Calculated properties

Li6AsS5At [P1, #1] | DFT-r2SCAN | effective mass of electrons at an angle of 22° to the normal of the (100) plane 0.35 m_0 | effective mass of electrons in the plane perpendicular to that direction 0.37 m_0
NaMgUCl6 [P-31c, #163] | r2SCAN+U | ab-plane effective electron mass 8.5 m_0 | conduction-band effective mass along c 22 m_0
Cs4HTeBr [I4mm, #107] | r2SCAN+rVV10 | ab-plane effective electron mass 0.38 m_0 | conduction-band effective mass along c 0.67 m_0
CsInPu2Cl8 [P2/m] | r2SCAN+rVV10 | electron effective mass me* along the b direction 32 m_0
olivine lithium manganese(II) phosphate | r2SCAN+U | effective mass of electrons along the crystallographic a axis 0.52 m_0 | electron effective mass me* along the b direction 0.53 m_0 | conduction-band effective mass along c 0.61 m_0
TlCuCoCl4 [I-4, #82] | r2SCAN+U+rVV10 | ab-plane effective electron mass 14 m_0 | conduction-band effective mass along c 29 m_0
ordered Sr0.5Ca0.5AgF3 [P21/c, #14] | DFT-r2SCAN | electron effective mass me* along the b direction 0.54 m_0 | electron effective mass me* at 14° to [10−1] 0.56 m_0 | electron effective mass me* at 22° to [101] 0.57 m_0
Pb2Cd(BO3)2 [C2/m, #12] | DFT-r2SCAN | effective mass of electrons at an angle of 4° to the normal of the (100) plane 0.40 m_0 | effective mass mn* for electrons 4° away from the c axis 0.61 m_0 | electron effective mass me* along the b direction 0.69 m_0